When the (10-10) surface of CsMgCl3 (space group P63/mmc) (18.7 Å film) is calculated with PBE0@PBE, the ionisation energy is 7.6 eV.
When the (11-20) thallium arsenic selenide surface (space group R3m) (9.8 Å film) is calculated with WC, the ionisation energy is 4.6 eV.
When the (100) surface of GeSiO4 (space group Pmn21) (8.3 Å film) is calculated with HSE06@PBE, the ionisation energy is 8.3 eV.
We ran HSE06@PBE on a two-dimensional structure of indium gallium selenide (InGaSe2) (space group Cm) (3 layers) and found that its ionisation energy is 5.7 eV.
We ran PBE on the (11-20) ferroelectric lithium niobate surface (space group R3c) (7.7 Å film) and found that its ionisation energy is 7.2 eV.
When the (11-20) surface of barium calcium fluoride (BaCaF4) (space group R-3m) (10.3 Å film) is calculated with revPBE, the ionisation energy is 5.8 eV.
In the lab, SiO2 (amorphous) shows an ionisation energy of 9.4 eV. When the (110) surface of orthorhombic tridymite (SiO2) (space group C2221) (13.2 Å film) is calculated with WC, the ionisation energy is 6.5 eV.
When a two-dimensional structure of In2TeSe (space group P3m1) (2 layers) is calculated with HSE06@PBE, the ionisation energy is 5.5 eV.
We ran r2SCAN on the (11-20) indium nitride surface (5.4 Å film) and found that its ionisation energy is 5.3 eV.
When the (11-20) surface of indium aluminum nitride (InAlN2) (space group P3m1) (9.9 Å film) is calculated with HSE06@PBE, the ionisation energy is 6.1 eV.
We ran r2SCAN on the (11-20) Li2FCl surface (space group P3m1) (7.1 Å film) and found that its ionisation energy is 7.6 eV.
Measurements on the (110) surface of GaSb (F-43m) find an ionisation energy of 4.76 eV (single crystal, (110) face, photoelectric threshold). We ran PBE on the (110) gallium antimonide surface (8.8 Å film) and found that its ionisation energy is 4.5 eV.